DFT results

When a pair made of zirconium-site lanthanum and oxygen-site nitrogen in baddeleyite (zirconia) (charge -1, spin 1/2, on the O site with 4 Zr at a mean 2.21 Å, about C1 symmetry, nucleus: O with 3 Zr at 2.05 to 2.13 Å, 2.83 Å from the atom with the most spin) is calculated with DD-PBE0 on HSE06 geometries (remark: this charge is never the stable one), the ¹⁷O A_iso is -3.71 MHz, the ¹⁷O anisotropic HFCC A_aniso (A∥ = A_iso + 2A_aniso) is -2.50 MHz, the ¹⁷O CQ is -0.58 MHz and the net spin within the atom's Voronoi cell is 0.013 electrons.
We ran DD-PBE0 on HSE06 geometries on a pair made of aluminum-site gallium and a copper interstitial defect in α-alumina (charge +3, spin 1, about C1 symmetry, nucleus: O with 4 Al at 1.91 to 2.12 Å and 1 Cu at 1.92 Å, 1.92 Å from the atom with the most spin, the higher in isotropic coupling's size of 2 such) and found that its ¹⁷O A_iso is -20.1 MHz, its ¹⁷O anisotropic HFCC A_aniso (A∥ = A_iso + 2A_aniso) is -14.9 MHz, its ¹⁷O CQ is -3.49 MHz and its net spin within the atom's Voronoi cell is 0.154 electrons.
When a silver interstitial defect in monoclinic hafnium oxide (P21/c) (charge 0, spin 1/2, about C1 symmetry, nucleus: O with 4 Hf at 2.11 to 2.32 Å, 2.9 Å from the atom with the most spin) is calculated with r2SCAN on HSE06 geometries (remark: this charge is never the stable one; in a test radical the isotropic part was over 25% off the all-electron value), the ¹⁷O A_iso is -16.6 MHz and the ¹⁷O anisotropic HFCC A_aniso (A∥ = A_iso + 2A_aniso) is -6.97 MHz.